compound; space group; functional; mean Bader basin volume V_Bader of Ba [Å³]; mean Bader basin volume V_Bader of Au [Å³]; mean Bader basin volume V_Bader of In [Å³]
InAu3Ba4; Pmm2; r2SCAN; 31.6; 38.9; 40.3